Calculated properties

Q: What does DFT-LDA give for Pb₂Cd₂S₃Te [Cm] (remark: doubtful: it relaxed to a cell whose proportions differ from the given one's by over 8%)?
A: The electron band mass is 0.24 m_e.

Q: What does GGA-PBEsol give for Mg₃HgZn₄Se₈ [P3m1]?
A: The electron band mass is 0.09 m_e.

Task: estimate the HSE result for Ca₃SnTe₄ [I4̄2m].
Answer: electron band mass 0.71 m_e

Task: estimate the HSE result for Na2TlAsSe4 [I-42m].
Answer: electron band mass 2.39 m_e

Task: estimate the HSE result for CsNaCdS₂ [I4̄m2].
Answer: electron band mass 0.27 m_e

Task: estimate the HSE result for Tl₂CaGeS₄ [I4̄2m].
Answer: electron band mass 0.47 m_e

Task: estimate the r²SCAN result for Mg₂Zn₃O₅ [Imm2].
Answer: electron band mass 0.28 m_e

Task: estimate the r²SCAN result for Ti₂N₂O [I4/mmm] (remark: doubtful).
Answer: electron band mass 0.32 m_e